* Sr-Ag compound Sr2Ag in C2/m, no. 12, (001) surface, thickness t = 15.0 Å: HSE06 density of electronic states g(E) within roughly 0.2 eV on either side of the Fermi level 0.680 states/eV per atom
* La-Au-Ag compound La2Au4Ag3, (001) slab, ≈7-Å-thick layer with the outermost Au substituted by Cu, indices in the ordered crystal's lattice basis: LDA density of electronic states g(E) within roughly 0.2 eV on either side of the Fermi level 0.670 states/eV per atom
* iridium palladium germanide IrPdGe2 in Pmn21, no. 31: LDA density of electronic states g(E) within roughly 0.2 eV on either side of the Fermi level 0.193 states/eV per atom
* Nb-Ir-In compound NbIrIn in P-62m, no. 189: MS1 density of electronic states g(E) within roughly 0.2 eV on either side of the Fermi level 0.411 states/eV per atom
* cobalt nickel silicide CoNiSi2 in P21, no. 4: r²SCAN+rVV10 density of electronic states g(E) within roughly 0.2 eV on either side of the Fermi level 0.389 states/eV per atom
* yttrium tin carbide Y2SnC in P63/mmc, no. 194, (10-10) surface, thickness t = 6.2 Å: PBEsol density of electronic states g(E) within roughly 0.2 eV on either side of the Fermi level 0.814 states/eV per atom
* sodium ozonide(010) slab in Imm2, no. 44, thickness t = 13.5 Å: HSE06 density of electronic states g(E) within roughly 0.2 eV on either side of the Fermi level 0.217 states/eV per atom
* Ba-Pt-Al compound BaPt4Al4 in I4/m, no. 87, (100) surface, thickness t = 8.7 Å: r²SCAN+SOC (remark: doubtful) density of electronic states g(E) within roughly 0.2 eV on either side of the Fermi level 0.468 states/eV per atom
* Y4ZnGa3 in Imm2, (010) surface, 6.4 Å film: HSE06 density of electronic states g(E) within roughly 0.2 eV on either side of the Fermi level 0.837 states/eV per atom
* zirconium gallium carbide Zr2GaC in R3m, no. 160, (11-20) surface, thickness t = 9.9 Å: HISS density of electronic states g(E) within roughly 0.2 eV on either side of the Fermi level 0.478 states/eV per atom
* magnesium silver germanide Mg4Ag3Ge in R-3m, no. 166, (11-20) surface, thickness t = 7.0 Å: PBEsol (remark: doubtful) density of electronic states g(E) within roughly 0.2 eV on either side of the Fermi level 0.287 states/eV per atom
* Mg-Sc-Pt-Cu compound MgSc4PtCu2 in R-3m, no. 166, (10-10) surface, thickness t = 5.4 Å: HSE06 density of electronic states g(E) within roughly 0.2 eV on either side of the Fermi level 0.636 states/eV per atom
* Mn-Au-Ag compound MnAu6Ag2 in C2/m, no. 12, (100) surface, thickness t = 8.6 Å: HSE06 density of electronic states g(E) within roughly 0.2 eV on either side of the Fermi level 0.251 states/eV per atom, maximum atom-resolved spin moment 4.578 μB
* Zr-Nb-Ga compound ZrNbGa in P4/nmm, no. 129: HSE06 density of electronic states g(E) within roughly 0.2 eV on either side of the Fermi level 0.690 states/eV per atom
* Pd3Te4 in R-3m, (10-11) surface, 3.5 Å film: LDA density of electronic states g(E) within roughly 0.2 eV on either side of the Fermi level 0.371 states/eV per atom
* strontium aluminum hydride SrAl2H2 in P-3m1, no. 164: HSE06 density of electronic states g(E) within roughly 0.2 eV on either side of the Fermi level 0.029 states/eV per atom
* Nb-W compound NbW8 in I4/mmm, no. 139, (100) surface, thickness t = 9.5 Å: r2SCAN density of electronic states g(E) within roughly 0.2 eV on either side of the Fermi level 0.660 states/eV per atom
* Sc-Ir-Co compound Sc2IrCo in Fm-3m, no. 225: BEEF-vdW density of electronic states g(E) within roughly 0.2 eV on either side of the Fermi level 0.341 states/eV per atom, average Fermi velocity 5.349 10⁵ m/s, spin polarization ratio near the Fermi energy 31.21 %, maximum atom-resolved spin moment 0.762 μB
* Sc-Pt-Al compound ScPt3Al2 in P63/mmc, no. 194, (10-10) surface, thickness t = 11.1 Å: LDA density of electronic states g(E) within roughly 0.2 eV on either side of the Fermi level 0.540 states/eV per atom
* Ir-Pt-Al compound Ir4PtAl5 in P4/mmm, no. 123: LDA density of electronic states g(E) within roughly 0.2 eV on either side of the Fermi level 0.201 states/eV per atom
* Ba-Mg-Ag-Ga compound BaMg2AgGa in I4mm, no. 107: vdW-DF2 density of electronic states g(E) within roughly 0.2 eV on either side of the Fermi level 0.844 states/eV per atom
* lanthanum yttrium arsenide LaY5As6 in C2/m, no. 12, (010) surface, thickness t = 12.3 Å: optB88-vdW density of electronic states g(E) within roughly 0.2 eV on either side of the Fermi level 0.242 states/eV per atom
* Sr-Mg-Cu-Sn compound SrMg2Cu2Sn2 in R-3m, no. 166: r²SCAN+rVV10 density of electronic states g(E) within roughly 0.2 eV on either side of the Fermi level 0.218 states/eV per atom
* uranium diarsenide in P4/nmm, no. 129: PBEsol+SOC density of electronic states g(E) within roughly 0.2 eV on either side of the Fermi level 1.761 states/eV per atom, maximum atom-resolved spin moment 0.995 μB, largest single-atom μ_orb (magnitude) 1.480 μB [experimental value: ordered moment 1.6 μB (tetragonal, for U, neutron diffraction)]
* Ti-Mo-Ir compound Ti3MoIr2 in Cmmm, no. 65, (100) surface, thickness t = 8.7 Å: PBEsol density of electronic states g(E) within roughly 0.2 eV on either side of the Fermi level 0.751 states/eV per atom
* scandium antimonide Sc2Sb in P4/nmm, no. 129, (101) surface, thickness t = 11.0 Å: SOGGA density of electronic states g(E) within roughly 0.2 eV on either side of the Fermi level 1.449 states/eV per atom
* HfSeTe in P-3m1, sheet, 5 layers: vdW-DF2 density of electronic states g(E) within roughly 0.2 eV on either side of the Fermi level 0.135 states/eV per atom
* SrMg2Ag, (001) film, about 13 Å thick, with Cd for the outermost Mg: MS-PBEl (remark: doubtful) density of electronic states g(E) within roughly 0.2 eV on either side of the Fermi level 0.527 states/eV per atom
* Zr-Au-Al compound ZrAu2Al in Fm-3m, no. 225: r²SCAN+SOC (remark: doubtful) density of electronic states g(E) within roughly 0.2 eV on either side of the Fermi level 0.317 states/eV per atom
* TiNi2Ga in P4/mmm, (110) surface, 8.5 Å film: HSE12+SOC density of electronic states g(E) within roughly 0.2 eV on either side of the Fermi level 0.379 states/eV per atom
* gold indium antimonide Au5In2Sb2 in P-3m1, no. 164: HISS density of electronic states g(E) within roughly 0.2 eV on either side of the Fermi level 0.360 states/eV per atom
* plutonium(III) oxyfluoride(100) slab in P4/nmm, no. 129, thickness t = 9.8 Å: rMS-RPBEl (remark: doubtful) density of electronic states g(E) within roughly 0.2 eV on either side of the Fermi level 1.471 states/eV per atom, spin polarization ratio near the Fermi energy 100 %